When the SiF2(CH3)2* fragmentation step giving SiF2CH3* + CH3* on an Mo(110) slab is calculated with harmonic transition-state theory on optB88-vdW//rev-vdW-DF2 (remark: the same calculation in rev-vdW-DF2 missed its lab check on barriers; DFT didn't follow the whole path), the log₁₀ of the forward rate constant kf (s⁻¹) at 200 °C is 3.7, the log₁₀ of the forward rate constant kf (s⁻¹) at 300 °C is 4.9, the log₁₀ of the forward rate constant kf (s⁻¹) at 400 °C is 5.8, the log10 of the reverse rate coefficient in s⁻¹ per surface site at 300 °C, for unit coverages of the reacting species is -2.1 and the log10 of the reaction probability per gas-surface collision at 300 °C is -6.5.